Calculated properties

a monoclinic Sn3Ru2La3(100) slab (C2/m) was studied in r²SCAN (remark: on the LaSn side of (100), next to La and Sn, at a higher saddle than the lowest, with the bond at 1.28 Å), where its r2SCAN transition-state energy for N2 dissociation equals 0.901 eV.